{"compound": "H at the grain boundary of a Σ5 (001) twist bicrystal of fcc Rh", "system": "interstitial solute, areal density 1.38 nm⁻²", "method": "r²SCAN", "shortest H-Rh distance [Å]": 1.78, "Bader charge of the H solute [e]": -0.12, "expansion normal to the boundary, relative to the clean one [Å]": 0.02}